DFT results

With HSE06@PBE, we obtain for C5Ge7 (R3) a calculated smallest direct gap of 1.431 eV.